Calculated properties

Sn8RhY4 (space group Pmm2, #25) / DFT-r2SCAN / average Bader charge of Y: 1.59 e / average Bader charge of Rh: -1.24 e / average Bader charge of Sn: -0.64 e
AuFeBr3Cl (space group P1, #1) / r2SCAN+U+rVV10 shifted to the HSE06 gap / long-wavelength limit of the optical refractive index n_∞: 2.10 / optical dielectric constant: 4.42 / n(589 nm): 2.55 / Δn(λ → ∞): 0.248 / birefringence Δn at 589 nm: 0.693 / optical absorption edge at 1 μm⁻¹ (direct transitions only): 2.09 eV
CoTlBr4 (space group P-1, #2) / r2SCAN+U+rVV10 / nearest-neighbour Co–Br distance: 2.40 angstrom / nearest-neighbour Tl–Br distance: 2.83 angstrom
KNaPaTe3 (space group P21/m) / r2SCAN+rVV10 / atomic volume: 35.0 Å3/atom